We ran HSE06 on a defect pair of a N interstitial defect and an O interstitial defect (N_i–O_i) in 4H-SiC (lowest-energy configuration for each charge state) (remark: not checked against measurements) and found that its trace of the relaxation volume tensor for q = +2, EF at the VBM is 17.0 Å3, its relaxation volume at charge +2, Fermi level at the bottom of the conduction band is 17.7 Å3, its ∂E^f/∂ε_biax, (001) plane, tensile ε > 0, q = +2, EF = VBM is -304 meV/%, its strain derivative of the defect formation energy for uniaxial stress along [100] (tensile strain positive), charge state +2, EF at the VBM, minimum over defect orientations is -158 meV/% and its upper limit over orientations of the formation energy vs. tensile strain slope, uniaxial stress along [100], charge +2, Fermi energy at the valence band edge is -44 meV/%. When Nb substituting for Si (NbSi) in β-Si3N4 (lowest-energy configuration for each charge state) is calculated with r2SCAN (remark: not checked against measurements), the trace of the relaxation volume tensor for q = +1, EF at the VBM is 9.3 Å3, the relaxation volume at charge +1, Fermi level at the bottom of the conduction band is 11.6 Å3, the ∂E^f/∂ε_biax, (001) plane, tensile ε > 0, q = +1, EF = VBM is -188 meV/%, the strain derivative of the defect formation energy for uniaxial stress along [100] (tensile strain positive), charge state +1, EF at the VBM, minimum over defect orientations is -92 meV/% and the upper limit over orientations of the formation energy vs. tensile strain slope, uniaxial stress along [100], charge +1, Fermi energy at the valence band edge is -28 meV/%. We ran r2SCAN on a defect pair of O substituting for P and a H interstitial defect (O_P–H_i) in GaP (lowest-energy configuration for each charge state) (remark: not checked against measurements) and found that its trace of the relaxation volume tensor for q = +2, EF at the VBM is 9.5 Å3, its relaxation volume at charge +2, Fermi level at the bottom of the conduction band is 3.4 Å3, its lowest (most negative or least positive) strain derivative of the formation energy among defect orientations, (001) biaxial tension, charge state +2, Fermi level at the valence band maximum is -85 meV/%, its upper bound over defect orientations of the formation energy change per unit tensile biaxial strain in the (001) plane, charge +2, Fermi level at VBM is -9 meV/%, its strain derivative of the defect formation energy for uniaxial stress along [110] (tensile strain positive), charge state +2, EF at the VBM, minimum over defect orientations is -46 meV/% and its upper limit over orientations of the formation energy vs. tensile strain slope, uniaxial stress along [110], charge +2, Fermi energy at the valence band edge is 27 meV/%. When interstitial H in BN in F-43m (in its lowest form at each charge) is calculated with HSE06 (remark: not checked against measurements), the trace of the relaxation volume tensor for q = -1, EF at the VBM is 4.6 Å3, the relaxation volume at charge -1, Fermi level at the bottom of the conduction band is 4.0 Å3, the ∂E^f/∂ε_biax, (001) plane, tensile ε > 0, q = -1, EF = VBM is -180 meV/%, the strain derivative of the defect formation energy for uniaxial stress along [110] (tensile strain positive), charge state -1, EF at the VBM, minimum over defect orientations is -102 meV/% and the upper limit over orientations of the formation energy vs. tensile strain slope, uniaxial stress along [110], charge -1, Fermi energy at the valence band edge is -80 meV/%. When a defect pair of F substituting for O and an O-site vacancy (FO–VO) in monoclinic ZrO2 (lowest-energy configuration for each charge state) is calculated with r2SCAN (remark: not checked against measurements), the trace of the relaxation volume tensor for q = +1, EF at the VBM is -1.4 Å3, the relaxation volume at charge +1, Fermi level at the bottom of the conduction band is -1.3 Å3, the ∂E^f/∂ε_biax, (001) plane, tensile ε > 0, q = +1, EF = VBM is 8 meV/% and the formation energy change per unit tensile strain under [100] uniaxial stress, q = +1, EF at the valence band maximum is 30 meV/%. We ran HSE06 on a Fe interstitial defect (Fe_i) in Si (lowest-energy configuration for each charge state) and found that its Ω_rel at q = 0 is 1.1 Å3, its dE_f/dε for biaxial strain in the (001) plane, tension positive, q = 0 is -9 meV/% and its formation energy change per unit tensile strain under [110] uniaxial stress, defect charge 0 is -4 meV/%. When S on O's site in HfZrO4 in Pc (an ordered alloy, in its lowest form at each charge) is calculated with HSE06 (remark: not checked against measurements), the trace of the relaxation volume tensor for q = -1, EF at the VBM is 11.7 Å3 and the relaxation volume at charge -1, Fermi level at the bottom of the conduction band is 10.0 Å3. We ran HSE06 on interstitial H next to interstitial O in α-Al2O3 in R-3c (in its lowest form at each charge) (remark: not checked against measurements) and found that its trace of the relaxation volume tensor for q = -1, EF at the VBM is 12.6 Å3, its relaxation volume at charge -1, Fermi level at the bottom of the conduction band is 4.4 Å3, its ∂E^f/∂ε_biax, (001) plane, tensile ε > 0, q = -1, EF = VBM is -345 meV/%, its strain derivative of the defect formation energy for uniaxial stress along [100] (tensile strain positive), charge state -1, EF at the VBM, minimum over defect orientations is -213 meV/% and its upper limit over orientations of the formation energy vs. tensile strain slope, uniaxial stress along [100], charge -1, Fermi energy at the valence band edge is -75 meV/%.